At the r²SCAN level, orthorhombic Y₄SiGeTe₂ (Cmmm) shows a heat of formation of -1.27 eV/atom.
According to MS2, trigonal SrIrAlO₆ (P3̄1c) (remark: doubtful: it includes the strain energy of another functional's geometry) has a heat of formation of -1.89 eV/atom.
At the GGA-PBEsol level, triclinic ZnCdP₈ (P1̄) shows a heat of formation of -0.09 eV/atom.
At the GGA-PBEsol level, orthorhombic Ta₃NbW₂Cu₂ (Pmm2) shows a heat of formation of 0.04 eV/atom.